Calculated properties

## V₄CrIr in No. 65
DFT-r2SCAN results
volume scaling exponent of the magnetic moment: 23.4
bulk modulus of elasticity: 188 GPa

## Ba₇Ga₄Sb₉ in No. 59
r2SCAN+rVV10 results
remark: metallic, and in good metals electrons carry most of the heat
bulk modulus divided by modulus of rigidity: 2.10
longitudinal sound velocity: 3.20 km s⁻¹
transverse wave speed cT: 1.73 km s⁻¹
mean sound velocity vm: 1.93 km s⁻¹
T_Debye: 175 K
κ_min: 0.35 W m⁻¹ K⁻¹